Q: What does HSE06 hybrid DFT give for a-InGaZnO$_{4}$:O_i (at a site where it rests at charge 0 as a peroxide ion, with O bonded to In at 2.12 Å, In at 2.16 Å, and O bonded to In at 2.11 Å) (remark: a learned potential made the glass; not checked against measurements, and a related check on crystals missed; a single hole may be bound too weakly; one site in one model)?
A: The effective correlation energy U is -0.26 eV.